DFT results

amorphous InGaZnO4 of low density (5.24 g/cm³), In atom (neighbours O at 2.06, 2.10, 2.15 and 2.16 Å; nearest metal Zn at 2.91 Å; 1.86 Å from the defect) at an O vacancy with one H 3.8 Å away (charge 0; as H on metal; the missing O was bonded to 1 In and 2 Zn; the metals nearest to the vacant site are Zn at 1.8 Å, In at 1.9 Å, Zn at 2.1 Å, Zn at 2.5 Å and Zn at 3.2 Å) by LAK on r2SCAN geometries (remark: a learned potential made the glass; this form is never the stable one in HSE06) => s contribution to the local spin moment in the PAW sphere 0.032 electrons, p-projected spin density integrated over the atomic PAW sphere 0.039 electrons, d contribution to the atomic spin moment inside the PAW sphere 0.018 electrons